At the r2SCAN meta-GGA level, the (100) surface of Pt₄Ag [I4/m] (t_film = 9.4 Å) shows an electron work function of 5.23 eV.
According to PET-OMat-S (machine-learned potential), RhNi₃ [Pmmn] has a formation energy per atom of 0.03 eV/atom.
According to r²SCAN+D3(BJ)-ATM, the (100) surface of zircon lutetium vanadate (t_film = 3.5 Å) has an IP of 7.40 eV.
According to HSE12s+SOC, Y₂CI₂ [P3̄m1] has a computed E_gap of 0.84 eV.